{"compound": "In₂S₂Te", "space_group": "I4₁md", "method": "r²SCAN", "formation energy [eV/atom]": -0.65}
{"compound": "MoSSe", "system": "free-standing 2D crystal", "method": "PBEsol", "remark": "doubtful", "electron affinity [eV]": 3.64}